1. InGaZnO4 (amorphous, low density, 4.75 g/cm³), In atom (bonded to 5 O; 3.87 Å from the defect) at an O vacancy holding one H (charge -1; as H on metal; the missing O was bonded to 1 In, 1 Ga and 1 Zn; nearest metals Zn at 1.6 Å, Ga at 2.0 Å, In at 2.5 Å, Ga at 3.2 Å and Zn at 3.7 Å): LAK on r2SCAN geometries (remark: such values missed their lab check, which had only other elements; a learned potential made the glass; metals trap two of the electrons, and in HSE06 such forms are almost never as stable as charge +1) QCC C_Q for In-115 -201 MHz